crystal	symmetry	theory	result
FrAuNpTe3	Cmcm	r2SCAN+rVV10	EFG Vzz (Au) -5.23 ×10²¹ V/m²; EFG asymmetry parameter η at the Au site 0.23; absolute value of the nuclear quadrupole coupling constant of gold 69.2 MHz; highest nuclear quadrupole resonance frequency of gold 34.9 MHz
C19H16AuClN2	Cc	r2SCAN+rVV10	EFG Vzz (Au) -63.1 ×10²¹ V/m²; EFG asymmetry parameter η at the Au site 0.08; absolute value of the nuclear quadrupole coupling constant of gold 834 MHz; highest nuclear quadrupole resonance frequency of gold 418 MHz
Y5PtCu4	P4/mmm	r²SCAN	EFG Vzz (Pt) -6.19 ×10²¹ V/m²; EFG asymmetry parameter η at the Pt site 0.00
Mg2NiPt	I4/mmm	r²SCAN	EFG Vzz (Pt) 11.7 ×10²¹ V/m²; EFG asymmetry parameter η at the Pt site 0.00
Zr3Ir4Ge2Si2	Immm	r²SCAN	EFG Vzz (Ir) -12.9 ×10²¹ V/m²; EFG asymmetry parameter η at the Ir site 0.18; absolute value of the nuclear quadrupole coupling constant of iridium 255 MHz; highest nuclear quadrupole resonance frequency of iridium 128 MHz
Ba4AgO	Cmcm	r²SCAN	EFG Vzz (Ag) 6.58 ×10²¹ V/m²; EFG asymmetry parameter η at the Ag site 0.77; EFG Vzz (O) 0.38 ×10²¹ V/m²; EFG asymmetry parameter η at the O site 0.00; absolute value of the nuclear quadrupole coupling constant of oxygen 0.233 MHz; highest nuclear quadrupole resonance frequency of oxygen 0.070 MHz
Cu3Au3Ga	P63/m	r²SCAN	EFG Vzz (Au) 3.92 ×10²¹ V/m²; EFG asymmetry parameter η at the Au site 0.85
BiAuSnTe3	P21/m	r2SCAN+rVV10	EFG Vzz (Au) -9.29 ×10²¹ V/m²; EFG asymmetry parameter η at the Au site 0.69
YPdAuSi2	I-4m2	r²SCAN	EFG Vzz (Pd) -0.75 ×10²¹ V/m²; absolute value of the nuclear quadrupole coupling constant of palladium 12.0 MHz; highest nuclear quadrupole resonance frequency of palladium 3.61 MHz
ZrPtAl2	Pnma	r²SCAN	EFG Vzz (Pt) -7.03 ×10²¹ V/m²; EFG asymmetry parameter η at the Pt site 0.97
Sc2VAuN	P4/mmm	r²SCAN	EFG Vzz (Au) 12.4 ×10²¹ V/m²; EFG asymmetry parameter η at the Au site 0.30; absolute value of the nuclear quadrupole coupling constant of gold 164 MHz; highest nuclear quadrupole resonance frequency of gold 83.3 MHz
Sc5Pd2Pt	I4/mcm	r²SCAN	EFG Vzz (Pt) 2.01 ×10²¹ V/m²; EFG asymmetry parameter η at the Pt site 0.00
YPt2Al	Pnma	r²SCAN	EFG Vzz (Pt) -20.5 ×10²¹ V/m²; EFG asymmetry parameter η at the Pt site 0.61
Ca6PtTe2	P-62m	r2SCAN+rVV10	EFG Vzz (Pt) 19.2 ×10²¹ V/m²; EFG asymmetry parameter η at the Pt site 0.10
Pd9PtZn2	P4/mmm	r²SCAN	EFG Vzz (Pt) -6.89 ×10²¹ V/m²; EFG asymmetry parameter η at the Pt site 0.00
Sc3Pd2AuIn3	P-62m	r²SCAN	EFG Vzz (Au) 22.7 ×10²¹ V/m²; EFG asymmetry parameter η at the Au site 0.00; absolute value of the nuclear quadrupole coupling constant of gold 300 MHz; highest nuclear quadrupole resonance frequency of gold 150 MHz
La4Y5Sc2	C2/m	r²SCAN	EFG Vzz (Sc) 0.99 ×10²¹ V/m²; EFG asymmetry parameter η at the Sc site 0.06; absolute value of the nuclear quadrupole coupling constant of scandium 5.25 MHz; highest nuclear quadrupole resonance frequency of scandium 1.13 MHz
WFeIr2	Pmmm	r²SCAN	EFG Vzz (Ir) 6.78 ×10²¹ V/m²; EFG asymmetry parameter η at the Ir site 0.29
Ba2GaGeAs	P21/m	r2SCAN+rVV10	EFG Vzz (Ge) 3.81 ×10²¹ V/m²
LaFe2GeN	Cmcm	r²SCAN	EFG Vzz (Ge) -1.04 ×10²¹ V/m²; EFG asymmetry parameter η at the Ge site 1; absolute value of the nuclear quadrupole coupling constant of germanium 4.94 MHz; highest nuclear quadrupole resonance frequency of germanium 0.752 MHz; EFG asymmetry parameter η at the N site 0.02
Sr6Au(CN2)2N3	P21212	r²SCAN	EFG Vzz (Au) -69.4 ×10²¹ V/m²; EFG asymmetry parameter η at the Au site 0.01; absolute value of the nuclear quadrupole coupling constant of gold 918 MHz; highest nuclear quadrupole resonance frequency of gold 459 MHz; EFG Vzz (C) -4.43 ×10²¹ V/m²
YAuO	P4/nmm	r²SCAN	EFG Vzz (Au) 15.3 ×10²¹ V/m²; EFG asymmetry parameter η at the Au site 0.00; absolute value of the nuclear quadrupole coupling constant of gold 203 MHz; highest nuclear quadrupole resonance frequency of gold 101 MHz
BaPt2Ga4	Immm	r²SCAN	EFG Vzz (Pt) 11.5 ×10²¹ V/m²; EFG asymmetry parameter η at the Pt site 0.73
PtGa	P213	r²SCAN	EFG Vzz (Pt) 1.79 ×10²¹ V/m²; EFG asymmetry parameter η at the Pt site 0.00
Ti3Ir2Zn2	Cmmm	r²SCAN	EFG Vzz (Ir) 6.50 ×10²¹ V/m²; EFG asymmetry parameter η at the Ir site 0.24; absolute value of the nuclear quadrupole coupling constant of iridium 128 MHz; highest nuclear quadrupole resonance frequency of iridium 64.7 MHz
La2RuIr3Ge4	P-4m2	r²SCAN	EFG Vzz (Ru) 5.24 ×10²¹ V/m²
La4PdCu	P4/mcc	r²SCAN	EFG Vzz (La) -10.9 ×10²¹ V/m²; EFG asymmetry parameter η at the La site 0.84; absolute value of the nuclear quadrupole coupling constant of lanthanum 54.5 MHz; highest nuclear quadrupole resonance frequency of lanthanum 10.8 MHz
Y2PtGe3	Fmmm	r²SCAN	EFG Vzz (Pt) 9.09 ×10²¹ V/m²; EFG asymmetry parameter η at the Pt site 0.03
Ca4IrIn	P-1	r²SCAN	EFG Vzz (Ir) -27.0 ×10²¹ V/m²; EFG asymmetry parameter η at the Ir site 0.09; absolute value of the nuclear quadrupole coupling constant of iridium 532 MHz; highest nuclear quadrupole resonance frequency of iridium 267 MHz
Ir2AgGa2	P4/mbm	r²SCAN	EFG Vzz (Ir) -17.9 ×10²¹ V/m²; EFG asymmetry parameter η at the Ir site 0.72; absolute value of the nuclear quadrupole coupling constant of iridium 353 MHz; highest nuclear quadrupole resonance frequency of iridium 191 MHz
Ni3Au2Ga8	Cmmm	r²SCAN	EFG Vzz (Au) -5.11 ×10²¹ V/m²; EFG asymmetry parameter η at the Au site 0.55; absolute value of the nuclear quadrupole coupling constant of gold 67.6 MHz; highest nuclear quadrupole resonance frequency of gold 35.5 MHz
cryolite-type Na3NiF6	-	r2SCAN+U	EFG Vzz (Ni) -15.1 ×10²¹ V/m²; EFG asymmetry parameter η at the Ni site 0.05; absolute value of the nuclear quadrupole coupling constant of nickel 59.2 MHz; highest nuclear quadrupole resonance frequency of nickel 29.6 MHz